Computed values

1. triclinic C9H6N3O7Tb (space group P-1, #2): HSE06 (remark: 4f levels left out) computed band gap 3.25 eV